First-principles data

monoclinic Ra₆STe₅ [C2/m]
functional: r²SCAN+rVV10
S-site Vzz: 0.122 ×10²¹ V/m²
η of the EFG at S: 0.02
unsigned quadrupole coupling constant (QCC) of S: 0.205 MHz
frequency of the uppermost S NQR line: 0.102 MHz

(ClO2)RuF6 [P2/c]
functional: r²SCAN+rVV10
net magnetic moment μ: 0.00 Bohr magnetons per atom

tetragonal Fe₂Si₂Yb [I4/mmm]
functional: r2SCAN meta-GGA
μ0M: 0.65 T
DOS spin polarization at EF: 50 %

monoclinic O₈Si₂V₃ [Pc]
functional: r²SCAN+U
mean net atomic charge of V from Bader analysis: 1.84 e
mean net atomic charge of Si from Bader analysis: 3.31 e
mean net atomic charge of O from Bader analysis: -1.52 e

orthorhombic BiMg₆Sn₅ [Immm]
functional: r2SCAN meta-GGA
remark: metallic, and in good metals electrons carry most of the heat
B/G: 6.02
longitudinal sound velocity: 3.33 km s⁻¹
transverse speed of sound: 1.23 km s⁻¹
mean sound velocity vm: 1.39 km s⁻¹
Debye temperature TD: 144 K
minimal lattice thermal conductivity (k_min): 0.39 W m⁻¹ K⁻¹

orthorhombic C₈H₂₀Cl₃NPd [Immm]
functional: r²SCAN+rVV10
electron effective mass: 19.00 m₀

orthorhombic Ga₆MgRu₅ [Immm]
functional: r2SCAN meta-GGA
plasma energy ħω_p: 3.78 eV
root-mean-square Fermi velocity: 6.18 ×10⁵ m/s
product of resistivity and mean free path: 22.1 ×10⁻¹⁶ Ω m²
ωp,min: 2.97 eV
largest principal value of ωp: 4.58 eV
product of bulk resistivity and mean free path (ρ0λ) along the optimal axis: 17.6 ×10⁻¹⁶ Ω m²

orthorhombic Ga₂In₅Sr [Immm]
functional: r2SCAN meta-GGA
lightness in the CIE L*a*b* color space: 90
color coordinate a*: 0.00
b* coordinate in CIELAB colour space: -1
chroma in the CIE L*a*b* colour space: 1

ErMn2 [Cmcm]
functional: r2SCAN meta-GGA
Er 5d PDOS per atom integrated over occupied states: 2.4
band center ε_5d − EF of occupied Er states: -1.71 eV
Mn 3d PDOS per atom integrated over occupied states: 5.5
band center ε_3d − EF of occupied Mn states: -3.23 eV

orthorhombic P₂Ti₃ [Pnma]
functional: r2SCAN meta-GGA
heat of formation: -1.27 eV/atom

monoclinic Ca₄Ga₃Ni₂ [C2/m]
functional: r2SCAN meta-GGA
Ni-site Vzz: -1.72 ×10²¹ V/m²
η of the EFG at Ni: 0.97
unsigned quadrupole coupling constant (QCC) of Ni: 6.72 MHz
frequency of the uppermost Ni NQR line: 3.85 MHz

orthorhombic Au₃GaIn₂ [Cmcm]
functional: r2SCAN meta-GGA
remark: metallic, and in good metals electrons carry most of the heat
electron thermal conductivity ke at 300 K (WF law): 44 W m⁻¹ K⁻¹
B/G: 4.87
longitudinal sound velocity: 3.09 km s⁻¹
transverse speed of sound: 1.24 km s⁻¹
mean sound velocity vm: 1.40 km s⁻¹
Debye temperature TD: 152 K
minimal lattice thermal conductivity (k_min): 0.41 W m⁻¹ K⁻¹

Au6ZnSn [C2/m]
functional: r2SCAN meta-GGA
partial DOS of Au 5d states at EF per eV and Au atom: 0.099
partial DOS of Zn 3d states at EF per eV and Zn atom: 0.009
partial DOS of Sn 5s states at EF per eV and Sn atom: 0.16
partial DOS of Sn 5p states at EF per eV and Sn atom: 0.51

orthorhombic Ir₃Si₅Y₂ [Ibam]
functional: r2SCAN meta-GGA
lightness in the CIE L*a*b* color space: 69
color coordinate a*: 4
b* coordinate in CIELAB colour space: 0.00
chroma in the CIE L*a*b* colour space: 4

orthorhombic ordered Mg₁.₅Zn₁.₅Au [Cmcm]
functional: r2SCAN meta-GGA
atomic volume: 17.4 Å^3/atom

tetragonal CrFe₂NPt [P4/mmm]
functional: r²SCAN + spin-orbit coupling
platinum orbital moment m_orb for S ∥ a: 0.090 μ_B
nitrogen orbital moment m_orb for S ∥ a: 0.001 μ_B

Cs2NaCuF6 [Fm-3m]
functional: r2SCAN meta-GGA
atomic volume: 16.2 Å^3/atom

Na3NpO4 [Fmmm]
functional: r2SCAN meta-GGA
elastic stiffness constant C11: 150 GPa
elastic stiffness constant C12: 41.0 GPa
elastic stiffness constant C13: 61.5 GPa
elastic stiffness constant C22: 88.0 GPa
elastic stiffness constant C23: 36.2 GPa
elastic stiffness constant C33: 181 GPa

monoclinic O₅PuY [C2/c]
functional: r²SCAN+U
net magnetic moment μ: 0.00 Bohr magnetons per atom

monoclinic BNa₃O₃ [P2₁/c]
functional: r2SCAN meta-GGA
elastic stiffness constant C46: 0.8 GPa

hexagonal Cu₃GeMn₂ [P6₃/mmc]
functional: r2SCAN meta-GGA
plasma energy ħω_p: 3.09 eV
root-mean-square Fermi velocity: 3.72 ×10⁵ m/s
product of resistivity and mean free path: 20.9 ×10⁻¹⁶ Ω m²
ωp,min: 2.99 eV
largest principal value of ωp: 3.28 eV
product of bulk resistivity and mean free path (ρ0λ) along the optimal axis: 18.2 ×10⁻¹⁶ Ω m²

hexagonal CSeY₂ [P6₃/mmc]
functional: r2SCAN meta-GGA
mean net atomic charge of Y from Bader analysis: 1.86 e
mean net atomic charge of C from Bader analysis: -2.30 e
mean net atomic charge of Se from Bader analysis: -1.41 e

monoclinic AgLaSrTe₃ [P2₁/m]
functional: HSE06 hybrid DFT
computed smallest direct gap: 1.33 eV
bandgap calculated with spin–orbit coupling (SOC): 1.14 eV
computed direct band gap with SOC: 1.19 eV

K2NiF4-type Ba₂O₄Zr
functional: r2SCAN meta-GGA
dE_g/dP: 6.1 meV/GPa
computed hydrostatic deformation potential of the gap (dE_g/dlnV): -0.71 eV
computed V(∂Eg^dir/∂V): -0.86 eV
hydrostatic bulk modulus: 116 GPa

triclinic LiH₂C₅O₄ [P1̄]
functional: r2SCAN meta-GGA
dE_g/dP: -168 meV/GPa
computed hydrostatic deformation potential of the gap (dE_g/dlnV): 1.98 eV
computed V(∂Eg^dir/∂V): 1.52 eV
hydrostatic bulk modulus: 11.8 GPa

hexagonal Al₅Ba₃SnSr₂ [P6̄m2]
functional: r2SCAN meta-GGA
Sn 5p PDOS per atom integrated over occupied states: 4.1
band center ε_5p − EF of occupied Sn states: -0.93 eV

Tl5Ti2Cl12 [C2]
functional: r²SCAN+U+rVV10
nearest-neighbour Ti–Cl distance: 2.29 Å
nearest-neighbour Tl–Cl distance: 3.00 Å

monoclinic Ho₂Li₃NdTe₆ [C2/m]
functional: HSE06 hybrid DFT
remark: 4f levels left out
computed smallest direct gap: 2.17 eV
bandgap calculated with spin–orbit coupling (SOC): 1.19 eV
computed direct band gap with SOC: 2.06 eV

Ce3Ti2N6 [I4/mmm]
functional: r2SCAN meta-GGA
splitting between the top valence band and the next same-spin band: 0.00 eV

rhombohedral Cl₆HgPbRb₂ [R3̄]
functional: r²SCAN+rVV10
electron density-of-states effective mass: 0.85 m₀
Nc at 300 K: 2e+19 cm^-3
energy difference between the first and second conduction bands: 2.57 eV
effective mass of a hole (m*h): 0.66 m₀
m*_DOS,h: 1.8 m₀
NV (300 K): 6.3e+19 cm^-3

V3CrIn2C2 [P3m1]
functional: r2SCAN meta-GGA
maximum sphere-projected spin moment: 1.89 μ_B

TiW2Si6 [C222]
functional: r2SCAN meta-GGA
unscreened intraband plasma energy: 2.51 eV
lowest of the three principal unscreened plasma energies: 2.02 eV
lowest bulk plasmon energy: 21.53 eV
total solar absorptance of an opaque surface: 51 %
luminous transmittance T_lum for a 10 nm thin film: 17 %
hyperbolic window width: 0.00 eV